Calculated properties

compound & space group & system & measured & method & remark & mean electron mass [m_e] \\
\hline
NbTa$_3$Li$_2$Ag$_2$O$_{12}$ & R3 & - & - & DFT (PBEsol) & - & 1.08 \\
MoSeTe & Pm & - & - & DFT (LDA) & doubtful & 0.58 \\
Zn$_2$CdMgO$_4$ & Amm2 & - & - & DFT (r2SCAN) & - & 0.23 \\
Al$_2$ScGaO$_6$ & Imm2 & - & - & mBJ & - & 0.89 \\
lithium hydroxide (LiOH) & P4/nmm & +2% biaxial strain in the (001) plane & - & rev-vdW-DF2 & - & 0.66 \\
NbTaLiKO$_6$ & R3 & - & - & DFT (PBEsol) & - & 1.20 \\
Y4AlGaN6 & Cm & - & - & DFT (PBE) & - & 0.29 \\
21R-silicon carbide & - & - & SiC (phase not stated): electron mass = 0.6 m_e (mean value) & DFT (PBE) & - & 0.53 \\
AuK$_2$As & Cmcm & +2% biaxial strain in the (001) plane, other dimensions held & - & GLLB-SC & - & 0.37 \\
hafnium silicate (HfSiO$_4$) & Cmmm & - & - & SCAN & - & 0.54 \\
Al$_2$PAs & R3m & - & - & DFT (PBE) & - & 0.32 \\
cubic perovskite barium titanate & - & +2.4% biaxial strain in the (001) plane & unstrained BaTiO3 (phase not stated): electron mass = 10 m_e (smallest effective mass, slightly oxygen-deficient) & SCAN & - & 0.67 \\
Ge$_2$SbGaS$_5$ & P3m1 & - & - & DFT (PBEsol) & doubtful: the gap is so narrow that the bands may be inverted & 0.27 \\
LiScF4 & R-3m & +3% shear strain between [0001] and [1-100] & - & LAK & doubtful & 7.41 \\
TiZrPtS$_6$ & - & nanosheet & - & RPBE & - & 1.42 \\
BiSbS3 & - & sheet & - & DFT (PBE) & - & 0.18 \\
beta-lead fluoride & - & +2.4% biaxial strain in the (001) plane, other dimensions held & - & DFT (PBEsol) & - & 0.70 \\
cubic calcium hafnate & - & - & - & DFT (PBEsol) & - & 0.50 \\
WSnO$_5$ & Pmc2$_1$ & +2% uniaxial strain along [001], other dimensions held & - & r²SCAN+SOC & - & 1.23 \\
SnSiO$_4$ & Pmn2$_1$ & - & - & DFT (r2SCAN) & - & 0.32 \\
MgKSb & P4/nmm & - & - & DFT (PBE) & - & 0.28 \\
scandium tantalate (ScTaO$_4$) & Pmn2$_1$ & - & - & DFT (PBEsol) & - & 0.87 \\
HfPb$_2$GeN$_4$ & Cm & - & - & WC & - & 0.53 \\
Al4PAs3 & Cm & -0.75% biaxial strain in the (001) plane & - & DFT (PBEsol) & - & 0.36 \\
NbScBa$_2$O$_6$ & Pmm2 & - & - & rSCAN & - & 0.96 \\
SnMg$_2$GeO$_6$ & R3 & - & - & DFT (PBE) & - & 0.30 \\
Mg$_2$Na$_2$CS & P4mm & -1.5% biaxial strain in the (001) plane & - & DFT (PBEsol) & - & 0.18 \\
CsGeI$_2$Br & Pmmm & -2% uniaxial strain along [100] & - & GLLB-SC & - & 0.25 \\
Al$_2$GaSbAs$_2$ & P3m1 & - & - & r²SCAN+rVV10 & doubtful: the gap is so narrow that the bands may be inverted & 0.07 \\
ZrSn$_2$S$_3$Se$_3$ & P3m1 & - & - & PBE+D3(BJ) & - & 0.51 \\
BiSbSe$_3$ & R3m & - & - & r²SCAN+rVV10 & - & 0.14 \\
Ruddlesden–Popper Sr3Ti2O7 & I4/mmm & - & - & DFT (r2SCAN) & - & 0.65 \\